Computed values

CHBr3 (P6_3), at 8 GPa | B3PW91 | calculated minimum direct energy gap: 4.908 eV